[HSE] cubic Y2O3 in Ia-3, Mo on Y's site, on the 8a site with 6 O neighbours at a mean 2.28 Å (remark: less sure for a partly filled d or f shell; the carriers may be the host's own; a charge may not be stable; the host's gap may be too narrow): transition level above valence band (0/-1) = 5.53 eV, transition level below conduction band (0/-1) = 0.12 eV
[DD-RSH-CAM] zinc blende Ge0.5Si0.5, I substitutional on Ge (remark: a charge may not be stable): transition level above valence band (+2/+1) = 0.26 eV, transition level below conduction band (+2/+1) = 0.75 eV, transition level above valence band (+1/0) = 0.84 eV, transition level below conduction band (+1/0) = 0.17 eV, transition level above valence band (0/-1) = 0.95 eV, transition level below conduction band (0/-1) = 0.06 eV
[DD-r²SCAN] GaP, Cu substitutional on Ga, minimum-energy configuration at every charge state (remark: not checked against measurements): transition level above valence band (0/-1) = 0.37 eV, pressure coefficient of the transition level's height above the valence band (0/-1) = -1 meV/GPa, pressure coefficient of the transition level's depth below the conduction band (0/-1) = -16 meV/GPa; vs observed: GaP (F-43m): defect level above the valence band 0.5 eV (for Cu, acceptor, neutral to singly ionized (0/-), substitutional Ga site)
[HSE] ferroelectric LiTaO3 in R3c, As on O's site (remark: the host's gap is unsure; not checked against measurements): transition level above valence band (+3/+1) = 3.92 eV, transition level below conduction band (+3/+1) = 1.56 eV, transition level above valence band (+1/-1) = 4.05 eV, transition level below conduction band (+1/-1) = 1.44 eV
[DD-r²SCAN] Si, vacancy-B pair (V_Si–B_Si), net spin moment: 0 μB for charge +1, 1 μB for charge 0: transition level above valence band (+1/0) = 0.21 eV, transition level below conduction band (+1/0) = 0.94 eV
[HSE] S on Zr's site in free-standing monolayer 1T-ZrS2 (remark: such values missed their lab check): transition level above valence band (0/-2) = 1.86 eV, transition level below conduction band (0/-2) = 0.19 eV, transition level relative to the vacuum level (0/-2) = -5.25 eV
[r²SCAN] Si2N2O in Cmc21, F on O's site next to a vacancy of Si, in its lowest form at each charge (remark: not checked against measurements): transition level above valence band (-1/-2) = 2.18 eV, pressure coefficient of the transition level's height above the valence band (-1/-2) = 29 meV/GPa, pressure coefficient of the transition level's depth below the conduction band (-1/-2) = 38 meV/GPa
[rev-vdW-DF2] free-standing ML GaS containing one (O2)_S center (remark: an unsure charge correction; such values missed their lab check): transition level above valence band (-1/-2) = 3.38 eV, transition level below conduction band (-1/-2) = -0.95 eV, transition level relative to the vacuum level (-1/-2) = -3.06 eV
[HSE] InGaZnO4 in P2/m, monoclinic, Ga vacancy, ordered cation arrangement, net magnetization 1 μB (q = -2), 0 μB (q = -3) (remark: one charge is never the lowest (negative U); the same atoms are lower as another defect): transition level above valence band (-2/-3) = 1.63 eV, transition level below conduction band (-2/-3) = 1.39 eV
[dielectric-dependent range-separated hybrid r²SCAN] freestanding 2H-phase WSe2 monolayer with one W atom replaced by Nb under 2% in-plane biaxial compression (remark: depends on the cell's size; such values missed their lab check): transition level above valence band (0/-1) = 0.81 eV, transition level below conduction band (0/-1) = 1.85 eV, transition level relative to the vacuum level (0/-1) = -4.88 eV
[G0W0 from r²SCAN + r²SCAN+rVV10 relaxation energies] cristobalite-like GeSe2 in I-42d, tetragonal, Si substitutional on Se (remark: a charge may not be stable; not converged with the cell's size; not checked against measurements): transition level above valence band (+2/+1) = 0.67 eV, transition level above valence band (+1/0) = 0.58 eV, transition level above valence band (0/-1) = 1.75 eV, transition level above valence band (-1/-2) = 1.64 eV
[rev-vdW-DF2] free-standing 2H-WS2 monolayer with an adsorbed Na atom (remark: a shallow level, mostly set by the cell's size; depends on the cell's size; such values missed their lab check): transition level above valence band (+1/0) = 1.44 eV, transition level below conduction band (+1/0) = 0.42 eV, transition level relative to the vacuum level (+1/0) = -4.49 eV
[HSE] 4H-SiC in P6_3mc, hexagonal, Be substitutional on C, at a cubic (k) C lattice site, total spin moment 2 μB in the 0 charge state and 1 μB in the -1 charge state (remark: the same atoms are lower as another defect; the spin is unsure): transition level above valence band (0/-1) = 1.65 eV, transition level below conduction band (0/-1) = 1.49 eV; vs observed: SiC (6H, P63mc): defect level above the valence band 0.38 eV (for Be, acceptor, Hall analysis); SiC (phase not stated): defect level above the valence band 0.42 eV (for Be, acceptor, simplified-model analysis, Hall measurements)
[rev-vdW-DF2] an adatom of Au on free-standing monolayer 1T-HfSe2 (remark: such values missed their lab check): transition level above valence band (+1/0) = 0.44 eV, transition level below conduction band (+1/0) = 0.13 eV, transition level relative to the vacuum level (+1/0) = -5.25 eV, transition level above valence band (0/-1) = 0.59 eV, transition level below conduction band (0/-1) = -0.03 eV, transition level relative to the vacuum level (0/-1) = -5.10 eV
[rev-vdW-DF2] freestanding 2H-phase MoS2 monolayer with one Mo atom replaced by S under 2% in-plane biaxial compression (remark: such values missed their lab check): transition level above valence band (-1/-2) = 2.33 eV, transition level below conduction band (-1/-2) = -0.52 eV, transition level relative to the vacuum level (-1/-2) = -3.74 eV
[r²SCAN] c-BN, N self-interstitial, minimum-energy configuration at every charge state (remark: not checked against measurements): transition level above valence band (+1/0) = 1.31 eV, pressure coefficient of the transition level's height above the valence band (+1/0) = 1 meV/GPa, pressure coefficient of the transition level's depth below the conduction band (+1/0) = 2 meV/GPa
[HSE] CdI2-type HfS2, C substitutional on S (remark: a charge may not be stable): transition level above valence band (+2/+1) = 0.73 eV, transition level below conduction band (+2/+1) = 1.11 eV, transition level above valence band (+1/0) = 0.75 eV, transition level below conduction band (+1/0) = 1.08 eV
[DD-RSH-CAM] α-AlF3, Sn substitutional on Al (remark: a charge may not be stable; the host's gap may be too wide; this method missed its lab check): transition level above valence band (+1/0) = 10.36 eV, transition level below conduction band (+1/0) = 5.16 eV, transition level above valence band (0/-1) = 10.42 eV, transition level below conduction band (0/-1) = 5.10 eV
[r²SCAN+rVV10 + spin-orbit coupling] interstitial Cu inside the layer of free-standing monolayer InSe (remark: a shallow level, mostly set by the cell's size; depends on the cell's size; the same atoms are lower as another defect; such values missed their lab check): transition level above valence band (+1/0) = 1.66 eV, transition level below conduction band (+1/0) = 0.39 eV, transition level relative to the vacuum level (+1/0) = -4.58 eV
[r²SCAN with HSE06 band edges + a polaron self-interaction correction] Si2CN4 in Aea2, Gd on Si's site (remark: the host's gap may be too narrow; this method missed its lab check; 4f levels left out): transition level above valence band (0/-1) = 1.51 eV, transition level below conduction band (0/-1) = 4.27 eV
[rev-vdW-DF2] Pd_Te in free-standing monolayer 2H-MoTe2 (remark: such values missed their lab check): transition level above valence band (0/-1) = 1.15 eV, transition level below conduction band (0/-1) = -0.04 eV, transition level relative to the vacuum level (0/-1) = -3.93 eV, transition level above valence band (-1/-2) = 1.77 eV, transition level below conduction band (-1/-2) = -0.66 eV, transition level relative to the vacuum level (-1/-2) = -3.31 eV
[HSE] Ti adsorbed on a freestanding phosphorene monolayer (remark: the same atoms are lower as another defect; such values missed their lab check): transition level above valence band (+1/0) = 0.74 eV, transition level below conduction band (+1/0) = 0.85 eV, transition level relative to the vacuum level (+1/0) = -4.72 eV
[r²SCAN+rVV10] Au_Mo in free-standing monolayer 2H-MoSe2 (remark: such values missed their lab check): transition level above valence band (+2/+1) = -0.63 eV, transition level below conduction band (+2/+1) = 2.20 eV, transition level relative to the vacuum level (+2/+1) = -6.21 eV, transition level above valence band (+1/0) = 0.29 eV, transition level below conduction band (+1/0) = 1.28 eV, transition level relative to the vacuum level (+1/0) = -5.29 eV
[HISS] diamond (C), substitutional As dopant, net spin moment: 0 μB for charge +1, 1 μB for charge 0 (remark: this method missed its lab check): transition level above valence band (+1/0) = 5.78 eV, transition level below conduction band (+1/0) = 0.24 eV